Calculated properties

Formula & Space group & Functional & Volume [Å³/atom] \\
\hline
CoCuAl$_{6}$Te$_{2}$ & P4mm, No. 99 & r2SCAN+rVV10 & 19.9 \\